Formula & Space group & Case & Functional & Remark & Result \\
\hline
2×2 adatom structure of clean Ge(111) & - & reaction Si3H8(g) → SiH(SiH3)2* + H* (dissociative adsorption; SiH(SiH3)2 goes to the Ge rest atom and H to the Ge adatom) at an adatom and the nearest rest atom (bare Ge and bare Ge), 1.66 nm² cell & RPBE//r2SCAN+rVV10 & r2SCAN+rVV10 missed its lab check on barriers & activation energy with respect to the adsorbed reactant 1.03 eV; apparent activation energy (TS relative to the separated reactants) 1.29 eV; reverse barrier 0.48 eV; effective energy barrier (largest climb from any state to any later state on the path) 1.29 eV \\
α-quartz SiO$_2$ & - & complex formed by sodium in an interstitial position and boron incorporated on the silicon sublattice ($\mathrm{Na_{i}}$–$\mathrm{B_{Si}}$), in its lowest form at each charge & DD-r2SCAN & not checked against measurements & (+/0) level relative to the valence band maximum 2.90 eV; rate of change with pressure of E$_T$ − E$_V$ for the (+1/0) level -59 meV/GPa; pressure coefficient of E$_C$ − ε(+1/0) 188 meV/GPa \\
atomic boron on Rh(100) & - & 1.7 B atoms/nm², most stable site & rev-vdW-DF2 & - & B height above the topmost atoms of the clean surface 0.45 Å; r(B–nearest Rh) 2.04 Å; Bader charge of the boron atom 0.21 e \\
amorphous Ga-Zn oxide (Ga:Zn = 1:1) & - & O atom (bonded to 1 Ga and 2 Zn; 3.60 Å from the defect) at an O vacancy holding two H (charge +2; as one H on metal and a hydroxyl; the missing O was bonded to 2 Ga and 1 Zn; nearest metals Zn at 1.7 Å, Ga at 1.8 Å, Ga at 3.0 Å, Ga at 3.1 Å and Ga at 3.6 Å) & HSE06 on r2SCAN geometries & such values missed their lab check; a learned potential made the glass; includes a lasting rearrangement of the glass & ¹⁷O QCC (C_Q) 4.80 MHz \\
In-Ga-Zn oxide (amorphous, 3:1:1 metal atomic ratio) & - & In atom (neighbours O at 2.11, 2.13, 2.14, 2.20, 2.22 and 2.41 Å; nearest metal Ga at 2.96 Å), defect-free, quenched sample 6 & LAK ΔSCF on r2SCAN geometries & not checked against measurements; a learned potential made the glass & In 3d binding energy relative to the average for indium in the defect-free film -0.01 eV \\
TaSi$_2$ & P6$_2$22, #180 & vacancy-mediated migration of iridium, on Si's site, paired with a vacancy of Si, rich limits set by the pure elements or spontaneous vacancies, ignoring other compounds & optB86b-vdW on r2SCAN geometries & the same calculation in r2SCAN missed its lab check; diffusion in real samples may be far faster & Q with thermal equilibrium vacancies (Ta-rich limit) 1.92 eV; Q with thermal equilibrium vacancies (Si-rich limit) 2.60 eV \\
gaseous NO3 & - & name: the neutral radical of the nitrato ligand & binary-encounter-Bethe (BEB) theory on G0W0 levels//ωB97X-D3(BJ) & this method missed its lab check & maximum total electron ionization cross section σ$_{max}$ 5.75 Å² \\
step Ru(acac)2(CO)$_2$* → Ru(CH$_3$C(O)CHC(CH$_2$)O)(acac)(CO)$_2$* + H* on an Ru(0001) slab carrying 5.7 preadsorbed NH per nm² & - & 1.59 nm² cell, acac: acetylacetonate & harmonic transition-state theory on RPBE//rev-vdW-DF2 & may be too fast, as any rise to the separated fragments isn't counted; the reactant is unbound in this method, so this means little & log10 k$_{fwd}$ (s⁻¹) at 200 °C 10.7; log10 k$_{fwd}$ (s⁻¹) at 300 °C 11.1; log10 k$_{fwd}$ (s⁻¹) at 400 °C 11.3 \\
AlN & - & lithium incorporated on the aluminum sublattice ($\mathrm{Li_{Al}}$), charge 0, spin 1, about Cs symmetry, nucleus: N with 3 Al at 1.89 to 1.91 Å and 1 Li at 2.20 Å, with the most spin, mean of 2 alike & DFT-HSE06 & - & ¹⁴N Fermi contact hyperfine constant 10.2 MHz; nitrogen-14 anisotropic hyperfine parameter (A∥ − a)/2 17.1 MHz; C$_Q$(¹⁴N) 5.43 MHz; asymmetry parameter η 0.03; spin density integrated over the atom's Voronoi cell 0.736 electrons; s-orbital spin population in the atom's PAW sphere 0.017 electrons \\
a Ga dangling bond (backed by two As and one O) near the interface of Al2O3 on cation-terminated In0.5Ga0.5As(001) & - & 0.5 Å into the In0.5Ga0.5As from interface 2, the lower cation-terminated (001) face of In0.5Ga0.5As against Al2O3, total charge 0, reaction: among the atoms of Ga-H + HCl, a step that breaks Ga-H, Al-O, Al-O and O-H and forms Ga-Cl, In-Cl and H-H & r2SCAN+rVV10 & one path at one site in one model; the start was held apart, and is no minimum; the path dips below its start; the start differs between HSE06 and r2SCAN; not checked against measurements & total-energy change from initial to final state -1.82 eV \\
beta-Ga$_2$O$_3$ (010) (clean surface) & - & B atom (in B2H5; bonded to 3 H and B, and to O of the surface) of reacted B2H6 (split into B2H5 (on O) and H (on Ga)), coverage 0.73 per nm² & r2SCAN on r2SCAN+rVV10 geometries & the surface is metastable, as it has a lower form; other products may be lower & Bader atomic charge q(B) in the electronic ground state 2.02 e; Bader atomic charge q(B) in the core-hole final state, hole charge counted 0.63 e; number of electrons gained by the adsorbate on core-hole formation from Bader analysis, which overestimates the charge transfer 0.48 \\
interstitial H atom near the interface of a HfO$_2$ layer on Ge(001) & - & 5.3 Å into the Ge from interface 2, the lower (001) face of Ge against HfO2, bonded to 2 Ge at charge +1, bonded to 1 Ge at charge -1 & DFT-HSE06 & one site in one model; this method missed its lab check & isotropic hyperfine coupling constant A$_{iso}$ of the 73Ge nucleus with the most spin density, charge state 0 -93.6 MHz \\